Computed values

(0001) face of beta-Si3N4 with surface densities of 6.0 nm⁻² F and 6.0 nm⁻² NH, Al atom (bonded to O and 2 C, and to F of the surface) of intact adsorbed AlMe2(OiPr), θ = 0.67 nm⁻² by r²SCAN+rVV10 (remark: at best metastable, as a reacted form is lower) → bond length Al-O 1.74 Å, shortest bond length Al-C 1.95 Å, longest bond length Al-C 1.96 Å, bond length Al-F (to the surface) 1.98 Å, height above the adsorbate-free surface's top heavy atom 1.9 Å